- CuGa2Si2As5 (space group C2): DFT (r2SCAN) formation energy -0.24 eV/atom
- ZnTe (space group Pm-3m): r2SCAN+rVV10 width of the hyperbolic range of photon energy 0.00 eV, chroma C* 12, lightness L* 84, redness a* -7, yellowness b* 9, least plasma energy over polarisations 8.85 eV